With HSE06 on r2SCAN+rVV10 geometries, we obtain for an unsupported (110) nanosheet comprising 8 cationic layers of orthorhombic Pca21-ZrO₂ (without surface passivation, polar axis along [001]) (remark: not checked against measurements; the k-mesh can miss a band edge) an ionisation energy (mean of both faces) of 6.50 eV, an electron affinity (mean of both faces) of 1.44 eV and a calculated band gap (counting any surface states) of 5.07 eV.
Calculations on a free-standing (112) slab of tetragonal (P42/nmc) HfO₂ with 8 cation layers (indexed with a = 3.6 Å, b = 3.6 Å, c = 5.2 Å, clean slab biaxially strained by +1.5%) with one-shot HSE06 on r2SCAN+rVV10 orbitals and geometries (remark: not checked against measurements; it may have no barrier to the lower form; only metastable; the k-mesh can miss a band edge) yield an ionisation energy (face with the higher vacuum level) of 7.12 eV, an ionisation energy (face with the lower vacuum level) of 6.33 eV, an electron affinity (face with the higher vacuum level) of 2.16 eV, an electron affinity (face with the lower vacuum level) of 1.37 eV and a calculated band gap (counting any surface states) of 4.96 eV.
Calculations on a free-standing (111) film of 2 cation layers cut from polar orthorhombic (Pca21) Hf0.5Zr0.5O2 (polar axis c, Hf and Zr in alternate planes, bare) with HSE06 on r2SCAN+rVV10 geometries (remark: not checked against measurements; the k-mesh can miss a band edge) yield an ionisation energy (polarization's positive face) of 7.14 eV, an ionisation energy (polarization's negative face) of 7.96 eV, an electron affinity (polarization's positive face) of 2.09 eV, an electron affinity (polarization's negative face) of 2.90 eV and a calculated band gap (counting any surface states) of 5.06 eV.